Within r2SCAN+rVV10 with HSE06 band edges, Pnma Ni2Si(101) on P63/mmc BN(0001) (remark: this method failed a lab check: a barrier's change between two metals on one substrate) is found to have an n-type barrier height of 2.53 eV and a p-type barrier height of 2.99 eV.
Imm2 Cu2SnTe3(101) on P-3m1 Ho2O2Se(0001) was studied in r2SCAN+rVV10 with HSE06 band edges (remark: this method failed a lab check: a barrier's change between two metals on one substrate; 4f levels left out), where its n-type barrier height equals 2.12 eV and its p-type barrier height equals 0.84 eV.
Within r2SCAN with HSE06 band edges, an Er3Si5 contact to Si(110), with segregated Zr (remark: this method failed its lab check; 4f levels left out) is found to have an n-type barrier height of 0.55 eV and a p-type barrier height of 0.57 eV.
Within r2SCAN+rVV10 with HSE06 band edges, I4/mcm Mo2B(101) on C2/c Nb2O5(100) (remark: this method failed a lab check: a barrier's change between two metals on one substrate) is found to have an n-type barrier height of 0.58 eV and a p-type barrier height of 3.53 eV.
Within r2SCAN+rVV10 with HSE06 band edges, R32 Ni3Se2(10-11) on Amm2 La4O4Se3(100) (remark: this method failed a lab check: a barrier's change between two metals on one substrate) is found to have an n-type barrier height of 0.61 eV and a p-type barrier height of 1.62 eV.
P4/mmm FeNi(101) on R-3c Ga2O3(0001) was studied in r2SCAN+rVV10 with HSE06 band edges (remark: this method failed a lab check: a barrier's change between two metals on one substrate), where its n-type barrier height equals 1.25 eV and its p-type barrier height equals 3.38 eV.
P63/mmc Hf(0001) on R-3c Ga2O3(0001) was studied in r2SCAN+rVV10 with HSE06 band edges (remark: this method failed a lab check: a barrier's change between two metals on one substrate), where its n-type barrier height equals 0.21 eV and its p-type barrier height equals 4.42 eV.
Within r2SCAN with hybrid band edges, Si0.8Mg0.2O1.8 on an InGaP2 substrate (remark: a learned potential made the glass; this method failed its lab check) is found to have an electron barrier from InGaP2 into Si0.8Mg0.2O1.8 of 3.381 eV and a hole barrier from InGaP2 into Si0.8Mg0.2O1.8 of 3.585 eV.
Within r2SCAN+rVV10 with HSE06 band edges, Pnnm Pd2B(110) on P63/mmc SrIn2P2(0001) (remark: this method failed a lab check: a barrier's change between two metals on one substrate) is found to have an n-type barrier height of 0.67 eV and a p-type barrier height of 0.33 eV.
Within r2SCAN+rVV10 with HSE06 band edges, the Ta2O5(100)–NiAl(110) interface is found to have an n-type barrier height of 0.65 eV.
a ZrSi2 contact to F-terminated diamond(110) was studied in r2SCAN with HSE06 band edges (remark: this method failed its lab check), where its n-type barrier height equals 0.30 eV and its p-type barrier height equals 4.99 eV.
amorphous Si0.8B0.2O1.9 on 4H-SiC was studied in r2SCAN with hybrid band edges (remark: a learned potential made the glass; this method failed a lab check: barrier for electrons), where its electron barrier from 4H-SiC into Si0.8B0.2O1.9 equals 3.408 eV.
Within r2SCAN+rVV10 with HSE06 band edges, the LaScO3(100)–Ag(111) interface is found to have an n-type barrier height of 2.45 eV.
a Pd contact to 4H-SiC(000-1) was studied in r2SCAN with HSE06 band edges (remark: this method failed its lab check), where its n-type barrier height equals 0.98 eV and its p-type barrier height equals 2.15 eV. Measurements on Pd on SiC (4H) find a Schottky barrier for electrons of 1.18 eV ((0001) face, as deposited, ideality factor 1.35, C-V).
Within r2SCAN+rVV10 with HSE06 band edges, a V3Si(100) (Pm-3n) contact to NiF2(100) (P42/mnm) (remark: this method failed a lab check: a barrier's change between two metals on one substrate) is found to have an n-type barrier height of 2.11 eV and a p-type barrier height of 3.88 eV.
Within r2SCAN+rVV10 with HSE06 band edges, the MgAl2O4(001)–Pd(111) interface is found to have an n-type barrier height of 3.94 eV.
a LaSi2 contact to InP(110) was studied in r2SCAN with HSE06 band edges (remark: this method failed a lab check: a barrier's change between two contacts on one III–V crystal; this method failed a lab check: a barrier's change between two nitrides or other such compounds on Si or Ge), where its n-type barrier height equals 0.24 eV and its p-type barrier height equals 1.09 eV.
Co2Si on GaN(0001) was studied in r2SCAN with HSE06 band edges (remark: this method failed its lab check), where its n-type barrier height equals 0.55 eV and its p-type barrier height equals 2.60 eV.
HfRu on H-terminated diamond(001) was studied in r2SCAN with HSE06 band edges (remark: this method failed its lab check), where its n-type barrier height equals 3.84 eV and its p-type barrier height equals 1.45 eV.
Within r2SCAN+rVV10 with HSE06 band edges, Pbcn V2C(010) on Cmc21 Si2N2O(010) (remark: this method failed a lab check: a barrier's change between two metals on one substrate) is found to have an n-type barrier height of 3.08 eV and a p-type barrier height of 3.57 eV.
MoSi2 on AlSb(001) was studied in r2SCAN with HSE06 band edges (remark: this method failed a lab check: a barrier's change between two contacts on one III–V crystal; this method failed a lab check: a barrier's change between two nitrides or other such compounds on Si or Ge), where its n-type barrier height equals 1.04 eV and its p-type barrier height equals 0.53 eV.
a NbRh contact to β-Ga2O3(001) was studied in r2SCAN with HSE06 band edges (remark: this method failed its lab check), where its n-type barrier height equals -0.07 eV and its p-type barrier height equals 4.25 eV.
Within r2SCAN with HSE06 band edges, a Zr2Ag contact to c-BN(110) (remark: this method failed its lab check) is found to have an n-type barrier height of 3.12 eV and a p-type barrier height of 2.66 eV.
a BaAg5(10-10) (P6/mmm) contact to CuAlO2(01-12) (R-3m) was studied in r2SCAN+rVV10 with HSE06 band edges (remark: this method failed a lab check: a barrier's change between two metals on one substrate), where its n-type barrier height equals 0.98 eV and its p-type barrier height equals 2.52 eV.